{"formula": "amorphous TiO2 with 4.1 OH per nm², carrying the product of O-H* + Mo(cht)(CO)3 → O-Mo(CO)3(cht·H)*", "case": "reaction Mo(CO)3(cht·H)* + H2 → MoH(CO)3* + cht·H2, 1.46 nm² cell", "xc": "r2SCAN+rVV10", "remark": "one patch of a glass that a learned potential made", "length of the new Mo-H bond in the product [Å]": 1.71}
{"formula": "Cu2O(100) with 5.6 bridging OH per nm² (a model of copper's native oxide), carrying the product of Mo(cht)(CO)3 → Mo(cht)(CO)2* + CO", "case": "reaction Mo(cht)(CO)2* + H2 → Mo(cht)(CO)(H2)* + CO, 1.43 nm² cell", "xc": "r2SCAN+rVV10", "length of the new Mo-H bond in the product [Å]": 1.82}
{"formula": "amorphous Ta2O5 with 4.7 OH per nm², carrying the product of O-H* + MoOCl4 → O-MoOCl3* + HCl", "case": "reaction MoOCl3* + H2 → MoHOCl2* + HCl, 1.27 nm² cell", "xc": "r2SCAN+rVV10", "remark": "one patch of a glass that a learned potential made; the precursor's own reaction is doubtful; the slab has a lower form", "length of the new Mo-H bond in the product [Å]": 1.70}
{"formula": "AlN(0001), with NH2 on three in four of the top Al atoms and NH3 on the rest, carrying the product of N-H* + MoCp2H2 → N-MoH2(C5H5)* + CpH", "case": "reaction MoH2(C5H5)* + H2 → MoH3* + CpH, 1.00 nm² cell", "xc": "r2SCAN+rVV10", "remark": "the polar slab has an unscreened field; the precursor's own reaction is doubtful", "length of the new Mo-H bond in the product [Å]": 1.75}
{"formula": "TiN(111), with a full layer of O in the places of the next N, and H on one O in three, carrying the product of O-H* + Mo(NMe2)4 → O-Mo(NMe2)3* + HNMe2", "case": "reaction Mo(NMe2)3* + H2 → MoH(NMe2)2* + HNMe2, 0.93 nm² cell", "xc": "r2SCAN+rVV10", "remark": "the precursor's own reaction is doubtful", "length of the new Mo-H bond in the product [Å]": 1.75}
{"formula": "OH-terminated a-HfO2 (6.7 groups/nm²) following O–H* + Mo[NC(CH3)3]2[N(CH3)2]2(g) → O–Mo[NC(CH3)3]2[N(CH3)2]* + HN(CH3)2(g)", "case": "reaction Mo(NtBu)2(NMe2)* + H2 → MoH(NtBu)2* + HNMe2, 2.39 nm² cell", "xc": "r2SCAN+rVV10", "remark": "one patch of a glass that a learned potential made", "length of the new Mo-H bond in the product [Å]": 1.71}
{"formula": "methylated amorphous SiO2 (a model of SiOCH), with 2.8 Si-CH3 and 1.4 OH per nm², carrying the product of O-H* + Mo(C6H6)2 → O-Mo(C6H6)(C6H6·H)*", "case": "reaction Mo(C6H6)(C6H6·H)* + H2 → MoH(C6H6)* + C6H6·H2, 1.45 nm² cell", "xc": "r2SCAN+rVV10", "remark": "one patch of a glass that a learned potential made; the slab may have a lower form", "length of the new Mo-H bond in the product [Å]": 1.70}
{"formula": "MoOCl4-reacted amorphous WO3 (4.1 OH/nm², tungsten native-oxide model), i.e. after O-H* + MoOCl4 → O-MoOCl3* + HCl", "case": "reaction MoOCl3* + H2 → MoHOCl2* + HCl, 1.46 nm² cell", "xc": "r2SCAN+rVV10", "remark": "one patch of a glass that a learned potential made; the precursor's own reaction is doubtful; the reference surface relaxed to a lower form", "length of the new Mo-H bond in the product [Å]": 1.66}
{"formula": "disordered RuO2 layer on Ru(0001), with 3.8 OH per nm² (a model of ruthenium's native oxide), carrying the product of O-H* + Mo(NMe2)4 → O-Mo(NMe2)3* + HNMe2", "case": "reaction Mo(NMe2)3* + H2 → MoH(NMe2)2* + HNMe2, 1.57 nm² cell", "xc": "r2SCAN+rVV10", "remark": "one patch of a glass that a learned potential made; the precursor's own reaction is doubtful", "length of the new Mo-H bond in the product [Å]": 1.70}